Cu2CaSi2 (space group I4/mmm), conduction electrons | r2SCAN + SOC (remark: The undoped crystal's own electrons and holes change the coefficient by 10 μV/K or more up to 10²¹ per cm³ at 300 K, up to 10²¹ at 600 K and up to 10²¹ at 900 K, and the second set's often at heavier doping and lower temperature too. Those values, of which some even have their sign reversed, hang on the overlap, and on giving electrons and holes the same relaxation time. r2SCAN can close a real gap) | absolute Seebeck coefficient S(T = 900 K) at doping level N = 1e+18 cm⁻³: 4 uV/K | absolute Seebeck coefficient S(T = 900 K) at doping level N = 1e+19 cm⁻³: 4 uV/K | absolute Seebeck coefficient S(T = 900 K) at doping level N = 1e+20 cm⁻³: 4 uV/K | absolute Seebeck coefficient S(T = 900 K) at doping level N = 1e+21 cm⁻³: 5 uV/K
Hg2SO4 (space group P2/c), electrons | r2SCAN + SOC | absolute Seebeck coefficient S(T = 900 K) at doping level N = 1e+18 cm⁻³: -535 uV/K | absolute Seebeck coefficient S(T = 900 K) at doping level N = 1e+19 cm⁻³: -338 uV/K | absolute Seebeck coefficient S(T = 900 K) at doping level N = 1e+20 cm⁻³: -157 uV/K
ilmenite-type TiMgO3, free holes | r2SCAN + SOC | absolute Seebeck coefficient S(T = 900 K) at doping level N = 1e+18 cm⁻³: 905 uV/K | absolute Seebeck coefficient S(T = 900 K) at doping level N = 1e+19 cm⁻³: 706 uV/K | absolute Seebeck coefficient S(T = 900 K) at doping level N = 1e+20 cm⁻³: 508 uV/K | absolute Seebeck coefficient S(T = 900 K) at doping level N = 1e+21 cm⁻³: 309 uV/K
InAgSe2 (space group R3m), conduction electrons | r2SCAN + SOC (remark: The undoped crystal's own electrons and holes change the coefficient by 10 μV/K or more up to 10²⁰ per cm³ at 300 K, up to 10²⁰ at 600 K and up to 10²⁰ at 900 K, and the second set's often at heavier doping and lower temperature too. Those values hang on the overlap, and on giving electrons and holes the same relaxation time. r2SCAN can close a real gap. HSE06 gives these bands no gap) | absolute Seebeck coefficient S(T = 900 K) at doping level N = 1e+18 cm⁻³: -17 uV/K | absolute Seebeck coefficient S(T = 900 K) at doping level N = 1e+19 cm⁻³: -18 uV/K | absolute Seebeck coefficient S(T = 900 K) at doping level N = 1e+20 cm⁻³: -25 uV/K | absolute Seebeck coefficient S(T = 900 K) at doping level N = 1e+21 cm⁻³: -45 uV/K
WO2F2 (space group Cmcm), conduction electrons | r2SCAN + SOC | absolute Seebeck coefficient S(T = 900 K) at doping level N = 1e+18 cm⁻³: -689 uV/K | absolute Seebeck coefficient S(T = 900 K) at doping level N = 1e+19 cm⁻³: -491 uV/K | absolute Seebeck coefficient S(T = 900 K) at doping level N = 1e+20 cm⁻³: -293 uV/K | absolute Seebeck coefficient S(T = 900 K) at doping level N = 1e+21 cm⁻³: -113 uV/K
chalcopyrite AlGaN2, conduction electrons | r2SCAN + SOC | absolute Seebeck coefficient S(T = 900 K) at doping level N = 1e+18 cm⁻³: -470 uV/K | absolute Seebeck coefficient S(T = 900 K) at doping level N = 1e+19 cm⁻³: -276 uV/K | absolute Seebeck coefficient S(T = 900 K) at doping level N = 1e+20 cm⁻³: -120 uV/K
Mg2ZnS3 (space group Cc), holes | HSE06 + SOC | absolute Seebeck coefficient S(T = 900 K) at doping level N = 1e+18 cm⁻³: 789 uV/K | absolute Seebeck coefficient S(T = 900 K) at doping level N = 1e+19 cm⁻³: 591 uV/K | absolute Seebeck coefficient S(T = 900 K) at doping level N = 1e+20 cm⁻³: 393 uV/K | absolute Seebeck coefficient S(T = 900 K) at doping level N = 1e+21 cm⁻³: 200 uV/K
marcasite-type RuP2, free holes | r2SCAN + SOC (remark: The undoped crystal's own electrons and holes change the coefficient by 10 μV/K or more up to 10¹⁸ per cm³ at 600 K and up to 10¹⁹ at 900 K, and the second set's often at heavier doping and lower temperature too. Those values hang on the gap, and on giving electrons and holes the same relaxation time. r2SCAN usually makes a gap too narrow. HSE06 gives these bands a gap of 1.05 eV) | absolute Seebeck coefficient S(T = 900 K) at doping level N = 1e+18 cm⁻³: 142 uV/K | absolute Seebeck coefficient S(T = 900 K) at doping level N = 1e+19 cm⁻³: 396 uV/K | absolute Seebeck coefficient S(T = 900 K) at doping level N = 1e+20 cm⁻³: 338 uV/K | absolute Seebeck coefficient S(T = 900 K) at doping level N = 1e+21 cm⁻³: 177 uV/K
Sn2Hg3Cs2S8 (space group P-1), conduction electrons | r2SCAN + SOC | absolute Seebeck coefficient S(T = 900 K) at doping level N = 1e+18 cm⁻³: -511 uV/K | absolute Seebeck coefficient S(T = 900 K) at doping level N = 1e+19 cm⁻³: -316 uV/K | absolute Seebeck coefficient S(T = 900 K) at doping level N = 1e+20 cm⁻³: -143 uV/K
Zn3MgF8 (space group Cm), free holes | r2SCAN + SOC | absolute Seebeck coefficient S(T = 900 K) at doping level N = 1e+18 cm⁻³: 799 uV/K | absolute Seebeck coefficient S(T = 900 K) at doping level N = 1e+19 cm⁻³: 600 uV/K | absolute Seebeck coefficient S(T = 900 K) at doping level N = 1e+20 cm⁻³: 402 uV/K | absolute Seebeck coefficient S(T = 900 K) at doping level N = 1e+21 cm⁻³: 205 uV/K
BeLiBO3 (space group P-1), free holes | HSE06 + SOC (remark: The holes are so heavy that they may hop rather than move in bands, which the calculation assumes) | absolute Seebeck coefficient S(T = 900 K) at doping level N = 1e+18 cm⁻³: 880 uV/K | absolute Seebeck coefficient S(T = 900 K) at doping level N = 1e+19 cm⁻³: 682 uV/K | absolute Seebeck coefficient S(T = 900 K) at doping level N = 1e+20 cm⁻³: 484 uV/K | absolute Seebeck coefficient S(T = 900 K) at doping level N = 1e+21 cm⁻³: 285 uV/K
MgSc2HfS6 (space group R3), holes | HSE06 + SOC | absolute Seebeck coefficient S(T = 900 K) at doping level N = 1e+18 cm⁻³: 687 uV/K | absolute Seebeck coefficient S(T = 900 K) at doping level N = 1e+19 cm⁻³: 490 uV/K | absolute Seebeck coefficient S(T = 900 K) at doping level N = 1e+20 cm⁻³: 300 uV/K | absolute Seebeck coefficient S(T = 900 K) at doping level N = 1e+21 cm⁻³: 145 uV/K